First-principles data

At the DFT (r2SCAN) level, an In atom (with a share of the trapped electrons; neighbours O at 2.19, 2.24, 2.24 and 2.34 Å; nearest metal Zn at 2.78 Å; 2.46 Å from the defect) at interstitial H (charge -1; as a hydroxyl; nearest metals In at 2.5 Å, Zn at 2.5 Å, Zn at 2.6 Å, Zn at 2.6 Å and Zn at 2.7 Å) in indium zinc oxide (amorphous, 1 In per 3 Zn) (remark: not checked against measurements; a learned potential made the glass; it may ionize in a larger cell; metals trap two of the electrons, and in HSE06 such forms are almost never as stable as charge +1; includes a lasting rearrangement of the glass; without the cell's charged background, about 0.2 eV higher per unit of positive charge; with the core hole its sign may differ) shows an initial-state indium 1s core-electron binding energy minus its mean value in the film without defects of 0.26 eV and an In 1s binding energy shift without final-state effects, relative to the same atom in the absence of the defect of 0.26 eV.

According to DFT (r2SCAN), an In atom (bonded to 5 O; to 6 O without the defect; 2.41 Å from the defect) at an O vacancy (charge +2; the missing O was bonded to 4 In; nearest metals In at 2.3 Å, In at 2.4 Å, In at 2.4 Å, Zn at 2.8 Å and In at 3.3 Å) in amorphous In-Ga-Zn-O (In:Ga:Zn = 1:1:2) (remark: not checked against measurements; a learned potential made the glass; includes a lasting rearrangement of the glass; without the cell's charged background, about 0.2 eV higher per unit of positive charge; with the core hole its sign may differ) has an initial-state indium 1s core-electron binding energy minus its mean value in the film without defects of 0.05 eV and an In 1s binding energy shift without final-state effects, relative to the same atom in the absence of the defect of 0.37 eV.

According to DFT (r2SCAN), an In atom (bonded to 6 O; 2.60 Å from the defect) at interstitial H (charge +1; as a hydroxyl; nearest metals In at 2.5 Å, In at 2.6 Å, In at 2.8 Å, In at 2.9 Å and Ga at 3.1 Å) in amorphous In-Ga-Zn-O (In:Ga:Zn = 2:3:1) (remark: not checked against measurements; a learned potential made the glass; without the cell's charged background, about 0.2 eV higher per unit of positive charge; with the core hole its sign may differ) has an initial-state indium 1s core-electron binding energy minus its mean value in the film without defects of 0.12 eV and an In 1s binding energy shift without final-state effects, relative to the same atom in the absence of the defect of 0.32 eV.

At the DFT (r2SCAN) level, an In atom (bonded to 6 O; 3.68 Å from the defect) at an O vacancy holding one H (charge +1; as H on metal; the missing O was bonded to 2 Ga and 1 Zn; nearest metals Ga at 1.9 Å, Ga at 1.9 Å, Zn at 2.3 Å, Zn at 3.6 Å and Zn at 3.7 Å) in amorphous In-Ga-Zn oxide (In:Ga:Zn = 1:4:1) (remark: not checked against measurements; a learned potential made the glass; without the cell's charged background, about 0.2 eV higher per unit of positive charge; with the core hole its sign may differ) shows an initial-state indium 1s core-electron binding energy minus its mean value in the film without defects of -0.13 eV and an In 1s binding energy shift without final-state effects, relative to the same atom in the absence of the defect of 0.19 eV.

At the DFT (r2SCAN) level, an In atom (bonded to 6 O; 2.60 Å from the defect) at interstitial H (charge +1; as a hydroxyl; nearest metals In at 2.5 Å, In at 2.6 Å, In at 2.6 Å, In at 2.7 Å and Ga at 2.8 Å) in amorphous In-Ga-Zn oxide (In:Ga:Zn = 4:1:1) (remark: not checked against measurements; a learned potential made the glass; without the cell's charged background, about 0.2 eV higher per unit of positive charge; with the core hole its sign may differ) shows an initial-state indium 1s core-electron binding energy minus its mean value in the film without defects of 0.16 eV and an In 1s binding energy shift without final-state effects, relative to the same atom in the absence of the defect of 0.19 eV.

At the DFT (r2SCAN) level, an In atom (bonded to 5 O; 3.08 Å from the defect) at interstitial H (charge -1; as H on metal; nearest metals Zn at 1.7 Å, Ga at 1.9 Å, Ga at 2.8 Å, In at 2.8 Å and Zn at 2.9 Å) in amorphous In-Ga-Zn-O (In:Ga:Zn = 1:3:6) (remark: not checked against measurements; a learned potential made the glass; usually not the lowest form at this charge; without the cell's charged background, about 0.2 eV higher per unit of positive charge; with the core hole its sign may differ) shows an initial-state indium 1s core-electron binding energy minus its mean value in the film without defects of 0.05 eV and an In 1s binding energy shift without final-state effects, relative to the same atom in the absence of the defect of 0.02 eV.

At the DFT (r2SCAN) level, an In atom (bonded to 6 O; 2.72 Å from the defect) at interstitial H (charge +1; as a hydroxyl; nearest metals In at 2.4 Å, In at 2.7 Å, In at 2.8 Å, In at 2.9 Å and In at 3.7 Å) in amorphous In2O3 (remark: not checked against measurements; a learned potential made the glass; without the cell's charged background, about 0.2 eV higher per unit of positive charge; with the core hole its sign may differ) shows an initial-state indium 1s core-electron binding energy minus its mean value in the film without defects of 0.34 eV and an In 1s binding energy shift without final-state effects, relative to the same atom in the absence of the defect of 0.37 eV.

At the DFT (r2SCAN) level, an In atom (bonded to 5 O; 3.68 Å from the defect) at an O vacancy holding two H (charge 0; as two H on metals; the missing O was bonded to 2 In and 2 Zn; nearest metals Zn at 2.0 Å, In at 2.1 Å, Zn at 2.5 Å, In at 2.7 Å and In at 3.4 Å) in indium zinc oxide (amorphous, 1 In per 1 Zn) (remark: not checked against measurements; a learned potential made the glass; the structure isn't a minimum in HSE06; with the core hole its sign may differ) shows an initial-state indium 1s core-electron binding energy minus its mean value in the film without defects of -0.26 eV and an In 1s binding energy shift without final-state effects, relative to the same atom in the absence of the defect of -0.09 eV.

According to DFT (r2SCAN), an In atom (bonded to 6 O; 3.69 Å from the defect) at an O vacancy holding one H (charge -1; as H on metal; the missing O was bonded to 2 In and 1 Ga; nearest metals In at 2.0 Å, Ga at 2.2 Å, In at 2.3 Å, In at 3.4 Å and Ga at 3.6 Å) in amorphous In-Ga-Zn-O (In:Ga:Zn = 3:1:1) (remark: not checked against measurements; a learned potential made the glass; metals trap two of the electrons, and in HSE06 such forms are almost never as stable as charge +1; without the cell's charged background, about 0.2 eV higher per unit of positive charge; with the core hole its sign may differ) has an initial-state indium 1s core-electron binding energy minus its mean value in the film without defects of -0.43 eV and an In 1s binding energy shift without final-state effects, relative to the same atom in the absence of the defect of -0.11 eV.

According to DFT (r2SCAN), an In atom (bonded to 6 O and 1 H; to 6 O without the defect; 2.43 Å from the defect) at an O vacancy holding one H (charge -1; as H on metal; the missing O was bonded to 2 In and 1 Ga; nearest metals In at 1.6 Å, Ga at 1.8 Å, In at 2.2 Å, In at 3.5 Å and In at 3.5 Å) in indium gallium oxide (amorphous, 2 In per 1 Ga) (remark: not checked against measurements; a learned potential made the glass; it may ionize in a larger cell; metals trap two of the electrons, and in HSE06 such forms are almost never as stable as charge +1; without the cell's charged background, about 0.2 eV higher per unit of positive charge; with the core hole its sign may differ) has an initial-state indium 1s core-electron binding energy minus its mean value in the film without defects of -0.09 eV and an In 1s binding energy shift without final-state effects, relative to the same atom in the absence of the defect of 0.11 eV.

According to DFT (r2SCAN), an In atom (bonded to 5 O; to 6 O without the defect; 2.81 Å from the defect) at an O vacancy holding two H (charge +2; as one H on metal and a hydroxyl; the missing O was bonded to 3 In and 1 Ga; nearest metals Ga at 1.8 Å, In at 2.2 Å, In at 2.5 Å, In at 2.8 Å and In at 3.6 Å) in amorphous In-Ga-Zn oxide (In:Ga:Zn = 10:1:1) (remark: not checked against measurements; a learned potential made the glass; includes a lasting rearrangement of the glass; without the cell's charged background, about 0.2 eV higher per unit of positive charge; with the core hole its sign may differ) has an initial-state indium 1s core-electron binding energy minus its mean value in the film without defects of 0.09 eV and an In 1s binding energy shift without final-state effects, relative to the same atom in the absence of the defect of 0.15 eV.

According to DFT (r2SCAN), an In atom (with a share of the trapped electrons; neighbours O at 2.15, 2.15, 2.20, 2.28 and 2.33 Å; nearest metal In at 2.96 Å; 3.13 Å from the defect) at interstitial H (charge -1; as a hydroxyl; nearest metals Ga at 2.4 Å, In at 2.6 Å, In at 2.7 Å, In at 2.8 Å and In at 2.9 Å) in indium gallium oxide (amorphous, 3 In per 1 Ga) (remark: not checked against measurements; a learned potential made the glass; metals trap two of the electrons, and in HSE06 such forms are almost never as stable as charge +1; includes a lasting rearrangement of the glass; without the cell's charged background, about 0.2 eV higher per unit of positive charge; with the core hole its sign may differ) has an initial-state indium 1s core-electron binding energy minus its mean value in the film without defects of -0.07 eV and an In 1s binding energy shift without final-state effects, relative to the same atom in the absence of the defect of 0.72 eV.

According to DFT (r2SCAN), an In atom (with a share of the trapped electrons; neighbours O at 2.17, 2.17, 2.18 and 2.48 Å; nearest metal Zn at 2.59 Å; 2.36 Å from the defect) at an O vacancy holding one H (charge -1; as H on metal; the missing O was bonded to 2 In and 2 Zn; nearest metals Zn at 2.0 Å, In at 2.0 Å, Zn at 2.2 Å, In at 2.4 Å and Zn at 3.1 Å) in amorphous In-Ga-Zn-O (In:Ga:Zn = 5:1:6) (remark: not checked against measurements; a learned potential made the glass; it may ionize in a larger cell; metals trap two of the electrons, and in HSE06 such forms are almost never as stable as charge +1; without the cell's charged background, about 0.2 eV higher per unit of positive charge; with the core hole its sign may differ) has an initial-state indium 1s core-electron binding energy minus its mean value in the film without defects of 0.00 eV and an In 1s binding energy shift without final-state effects, relative to the same atom in the absence of the defect of 0.00 eV.

According to DFT (r2SCAN), an In atom (bonded to 6 O; 3.56 Å from the defect) at two interstitial H from a split H2 (charge 0; as one H on metal and a hydroxyl; the metals nearest to either H are In at 1.7 Å, Zn at 2.5 Å, Ga at 2.6 Å, In at 2.6 Å and Ga at 3.0 Å) in amorphous In-Ga-Zn-O (In:Ga:Zn = 2:1:1) (remark: not checked against measurements; a learned potential made the glass; the structure isn't a minimum in HSE06; with the core hole its sign may differ) has an initial-state indium 1s core-electron binding energy minus its mean value in the film without defects of 0.25 eV and an In 1s binding energy shift without final-state effects, relative to the same atom in the absence of the defect of 0.09 eV.

According to DFT (r2SCAN), an In atom (bonded to 6 O and 1 H; to 6 O without the defect; 2.11 Å from the defect) at an O vacancy with one H 2.2 Å away (charge -1; as H on metal; the missing O was bonded to 2 Ga and 1 Zn; the metals nearest to the vacant site are Ga at 1.6 Å, Ga at 1.6 Å, Zn at 2.1 Å, Ga at 3.2 Å and Zn at 3.4 Å) in a-InGaZnO4 model prepared by cooling at 3 K/ps (remark: not checked against measurements; a learned potential made the glass; metals trap two of the electrons, and in HSE06 such forms are almost never as stable as charge +1; without the cell's charged background, about 0.2 eV higher per unit of positive charge; with the core hole its sign may differ) has an initial-state indium 1s core-electron binding energy minus its mean value in the film without defects of 0.40 eV and an In 1s binding energy shift without final-state effects, relative to the same atom in the absence of the defect of 0.16 eV.

At the DFT (r2SCAN) level, an In atom (bonded to 5 O; 3.81 Å from the defect) at an O vacancy holding one H (charge +1; as H on metal; the missing O was bonded to 2 Ga and 1 Zn; nearest metals Ga at 1.7 Å, Zn at 2.2 Å, Ga at 2.9 Å, Ga at 3.0 Å and Zn at 3.3 Å) in amorphous In-Ga-Zn-O (In:Ga:Zn = 1:2:1) (remark: not checked against measurements; a learned potential made the glass; includes a lasting rearrangement of the glass; without the cell's charged background, about 0.2 eV higher per unit of positive charge; with the core hole its sign may differ) shows an initial-state indium 1s core-electron binding energy minus its mean value in the film without defects of -0.05 eV and an In 1s binding energy shift without final-state effects, relative to the same atom in the absence of the defect of -0.13 eV.

According to DFT (r2SCAN), an In atom (bonded to 5 O; 3.68 Å from the defect) at interstitial H (charge -1; as a hydroxyl; nearest metals Zn at 2.5 Å, Zn at 2.5 Å, In at 2.7 Å, Ga at 2.7 Å and Zn at 3.2 Å) in amorphous In-Ga-Zn-O (In:Ga:Zn = 2:1:3) (remark: not checked against measurements; a learned potential made the glass; it may ionize in a larger cell; metals trap two of the electrons, and in HSE06 such forms are almost never as stable as charge +1; without the cell's charged background, about 0.2 eV higher per unit of positive charge; with the core hole its sign may differ) has an initial-state indium 1s core-electron binding energy minus its mean value in the film without defects of 0.62 eV and an In 1s binding energy shift without final-state effects, relative to the same atom in the absence of the defect of 0.06 eV.

At the DFT (r2SCAN) level, an In atom (bonded to 5 O; 3.75 Å from the defect) at an O vacancy (charge 0; the missing O was bonded to 3 In; nearest metals In at 1.6 Å, In at 1.7 Å, In at 2.0 Å and In at 3.8 Å) in amorphous In-Zn oxide (In:Zn = 5:1) (remark: not checked against measurements; a learned potential made the glass; with the core hole its sign may differ) shows an initial-state indium 1s core-electron binding energy minus its mean value in the film without defects of 0.28 eV and an In 1s binding energy shift without final-state effects, relative to the same atom in the absence of the defect of 0.10 eV.

According to DFT (r2SCAN), an In atom (bonded to 5 O; 3.53 Å from the defect) at an O vacancy holding one H (charge +1; as H on metal; the missing O was bonded to 5 Zn; nearest metals Zn at 1.9 Å, Zn at 2.0 Å, Zn at 2.1 Å, Zn at 2.4 Å and Zn at 2.5 Å) in indium zinc oxide (amorphous, 1 In per 2 Zn) (remark: not checked against measurements; a learned potential made the glass; without the cell's charged background, about 0.2 eV higher per unit of positive charge; with the core hole its sign may differ) has an initial-state indium 1s core-electron binding energy minus its mean value in the film without defects of 0.22 eV and an In 1s binding energy shift without final-state effects, relative to the same atom in the absence of the defect of -0.01 eV.

At the DFT (r2SCAN) level, an In atom (bonded to 5 O; 3.00 Å from the defect) at an O vacancy holding two H (charge 0; as two H on metals; the missing O was bonded to 2 In and 1 Zn; nearest metals Zn at 2.0 Å, In at 2.1 Å, Zn at 2.9 Å, In at 3.1 Å and Zn at 3.4 Å) in amorphous In-Ga-Zn-O (In:Ga:Zn = 2:1:2) (remark: not checked against measurements; a learned potential made the glass; includes a lasting rearrangement of the glass; with the core hole its sign may differ) shows an initial-state indium 1s core-electron binding energy minus its mean value in the film without defects of 0.58 eV and an In 1s binding energy shift without final-state effects, relative to the same atom in the absence of the defect of 0.27 eV.

According to DFT (r2SCAN), an In atom (bonded to 5 O and 1 H; to 6 O without the defect; 2.09 Å from the defect) at interstitial H (charge -1; as H on metal; nearest metals Ga at 1.8 Å, In at 2.1 Å, In at 2.4 Å, In at 3.3 Å and Ga at 3.5 Å) in indium gallium oxide (amorphous, 1 In per 2 Ga) (remark: not checked against measurements; a learned potential made the glass; usually not the lowest form at this charge; includes a lasting rearrangement of the glass; without the cell's charged background, about 0.2 eV higher per unit of positive charge; with the core hole its sign may differ) has an initial-state indium 1s core-electron binding energy minus its mean value in the film without defects of -0.09 eV and an In 1s binding energy shift without final-state effects, relative to the same atom in the absence of the defect of -0.05 eV.

At the DFT (r2SCAN) level, an In atom (bonded to 5 O; 2.59 Å from the defect) at two interstitial H from a split H2 (charge 0; as one H on metal and a hydroxyl; the metals nearest to either H are Zn at 1.6 Å, Zn at 2.4 Å, Zn at 2.5 Å, In at 2.6 Å and In at 2.7 Å) in amorphous In-Zn oxide (In:Zn = 1:5) (remark: not checked against measurements; a learned potential made the glass; includes a lasting rearrangement of the glass; with the core hole its sign may differ) shows an initial-state indium 1s core-electron binding energy minus its mean value in the film without defects of -0.15 eV and an In 1s binding energy shift without final-state effects, relative to the same atom in the absence of the defect of -0.28 eV.

According to DFT (r2SCAN), an In atom (bonded to 6 O; 3.50 Å from the defect) at an O vacancy holding one H (charge +1; as H on metal; the missing O was bonded to 3 In and 1 Ga; nearest metals Ga at 1.9 Å, In at 2.2 Å, In at 2.3 Å, In at 2.7 Å and Zn at 3.0 Å) in amorphous In-Ga-Zn-O (In:Ga:Zn = 3:1:2) (remark: not checked against measurements; a learned potential made the glass; without the cell's charged background, about 0.2 eV higher per unit of positive charge; with the core hole its sign may differ) has an initial-state indium 1s core-electron binding energy minus its mean value in the film without defects of 0.12 eV and an In 1s binding energy shift without final-state effects, relative to the same atom in the absence of the defect of 0.05 eV.

At the DFT (r2SCAN) level, an In atom (bonded to 5 O; 3.78 Å from the defect) at interstitial H (charge -1; as H on metal; nearest metals Zn at 1.6 Å, Zn at 1.7 Å, In at 2.9 Å, In at 3.3 Å and Zn at 3.6 Å) in indium zinc oxide (amorphous, 2 In per 1 Zn) (remark: not checked against measurements; a learned potential made the glass; usually not the lowest form at this charge; includes a lasting rearrangement of the glass; without the cell's charged background, about 0.2 eV higher per unit of positive charge; with the core hole its sign may differ) shows an initial-state indium 1s core-electron binding energy minus its mean value in the film without defects of 0.17 eV and an In 1s binding energy shift without final-state effects, relative to the same atom in the absence of the defect of 0.12 eV.